Simulation summary

DFT (r2SCAN) run on CeCr4Mn3O12 in Im-3, neutral missing Mn atom (VMn), 40-atom supercell, referenced to the pure elements (remark: not the ground state; doubtful: it includes the strain energy of another functional's geometry) finished: defect formation enthalpy ΔHf = 4.36 eV
DFT-PBEsol run on YPd4Au3 in Pmma finished: D(E) averaged from about 0.4 eV below to about 0.4 eV above EF = 0.352 states/eV per atom
MACE-MPA-0 (machine-learned potential) run on Y3Pt(001) slab in Pnma, 6.4 Å thick layer finished: surface formation energy = 0.94 J m⁻²
DFT (r2SCAN) run on TiMo11 in Cmmm, (010) surface, 6.6 Å film finished: nearest-neighbor distance averaged over all atoms = 2.668 Å, vertical distance between the film's topmost and bottommost nuclei = 4.379 Å, minimum nearest-neighbour distance = 2.640 Å
DFT (r2SCAN) run on Co4Cu, slab model of the (110) surface, t_film ≈ 12 Å, surface ∥ parent {210}_cubic finished: net spin moment = 1.49 μ_B/atom
DD-r2SCANH run on MgAuF5 in P-1 finished: theoretical widest DOS gap near the Fermi level EF = 7.695 eV, theoretical highest occupied to lowest unoccupied eigenvalue gap = 7.695 eV
DFT-PBEsol run on Au8Ag3(100) slab in C2/m, 4.4 Å thick layer (remark: doubtful) finished: E_vac − EF = 5.14 eV
DFT-PBEsol run on PtAg5 in P-62m finished: lowest optical-branch frequency at the BZ center (negative for an imaginary mode) = 70.44 cm^-1
MACE-MPA-0+D3(BJ) (machine-learned potential) run on Na5InO4(010) slab in Pmmn, 11.4 Å thick layer finished: surface formation energy = 0.92 J m⁻²
HSEsol run on Ag2PdCoF6(110) slab in P-1, 12.8 Å thick layer finished: conduction band minimum below the vacuum level = 5.68 eV
DFT-PBEsol run on Nb2In5 in P4/mbm (remark: without LO-TO splitting) finished: highest phonon wavenumber at q = 0 (without LO–TO splitting) = 215 cm^-1
DFT (r2SCAN) run on NbRu5 in Cmmm finished: average volume per atom = 14.3 Å3/atom